First-principles data

| compound | symmetry | system | method | remark | specific surface energy [J m⁻²] |
|---|---|---|---|---|---|
| TaNi₄Ga (100) | C2/m, #12 | 4.2 Å film | HISS | doubtful: it includes the strain energy of another functional's geometry | 2.04 |